First-principles data

Task: estimate the HSE06 result for 2H-BaCoO3 [P63/mmc].
Answer: electronic band gap at the HSE06 level 2.59 eV